r²SCAN gives a Zn atom (neighbours O at 1.83, 1.91 and 2.08 Å; nearest metal Ga at 2.68 Å; 2.15 Å from the defect) at an O vacancy (charge +1; the missing O was bonded to 2 Ga and 2 Zn; nearest metals Ga at 1.7 Å, Zn at 2.1 Å, Zn at 2.3 Å, Ga at 2.6 Å and Zn at 3.5 Å) in amorphous InGaZnO₄ with a low mass density of 5.24 g cm⁻³ (remark: a learned potential made the glass; the structure isn't a minimum in HSE06; this form is never the stable one in HSE06) a net s spin on the atom (in its PAW sphere) of 0.008 electrons, a net p spin on the atom (in its PAW sphere) of 0.019 electrons and a net d spin on the atom (in its PAW sphere) of 0.013 electrons.